First-principles data

When FeIr2Al4 (space group P42/mmc) is calculated with r²SCAN, the density is 9.145 g cm⁻³, the mean nearest-neighbour distance is 2.489 angstrom, the cell parameter a is 5.849 angstrom and the lattice parameter c is 5.819 angstrom.